First-principles data

HSE06 run on Be₃Fe [P4/mmm, no. 123] (remark: not the ground state; doubtful: it relaxed to a cell whose proportions differ from the given one's by over 8%) finished: volume = 9 Å³/atom
HSE06 run on CsBiIn2Br6 [R3] finished: energy of formation = -1.0 eV/atom
PBEsol run on rock-salt SbSc finished: density of states within about 0.4 eV of the Fermi level = 0.219 states/eV per atom, shear modulus (Hill average) = 37.67 GPa, Young's modulus (Hill average) = 96.19 GPa, elastic constant C11 = 167.9 GPa, elastic constant C12 = 23.82 GPa, elastic constant C44 = 23.65 GPa
SevenNet-l3i5 (machine-learned potential) run on Na₅PS [P4/mmm, no. 123] finished: bulk modulus = 27 GPa
r²SCAN run on Mg₅Te₆Zn [P-31m, no. 162], +1% uniaxial strain along [0001] finished: volume = 26 Å³/atom
GFN1-xTB (tight binding) run on GaAl2P2As [P3m1], +1% uniaxial strain along [11-20] finished: energy relative to the unstrained cell = 0.612 meV/atom, uniaxial stress, positive in tension = 0.875 GPa
r²SCAN-L run on MnRhF6 [R-3] (remark: not the ground state) finished: density of states within about 0.2 eV of the Fermi level = 0.611 states/eV per atom, spin polarisation near the Fermi level = 100 %, largest spin moment on one atom = 3.588 μB
r²SCAN+D3(BJ)-ATM run on GaSbTeZn [R3m, no. 160] finished: calculated smallest direct gap = 0.933 eV
r²SCAN run on AlGa₂N₃ [C222₁, no. 20] finished: density = 5.221 g/cm³, mean distance to the nearest neighbour = 1.908 Å, lattice constant a = 4.452 Å, lattice constant b = 13.36 Å, lattice constant c = 4.457 Å, mean distance from the N site to its 4 nearest neighbours = 1.929 Å
PET-MAD-S 1.6 (machine-learned potential) run on In4SiGeS2Te4 [Amm2], at 1.5 GPa finished: volume = 26 Å³/atom
HSE12s run on HgNaS₄Sb [I-4, no. 82] finished: volume = 30 Å³/atom
r²SCAN run on KSbZn [P6₃/mmc, no. 194] finished: calculated band gap = 1.0 eV
r²SCAN run on CsMg₄P₃ [P4/mmm, no. 123] finished: mean electron mass = 0.36 m_e
r²SCAN+SOC run on AlC₄Hf₂Nb [Pmmm, no. 47] finished: volume = 12 Å³/atom
r²SCAN run on Mn₂O₄V [C2/m, no. 12] (remark: not the ground state) finished: energy of formation = -2.2 eV/atom
PET-OMat-S (machine-learned potential) run on Ni₄PtZr [F-43m, no. 216], at 2.5 GPa (remark: without LO-TO splitting) finished: top optical phonon = 381 cm-1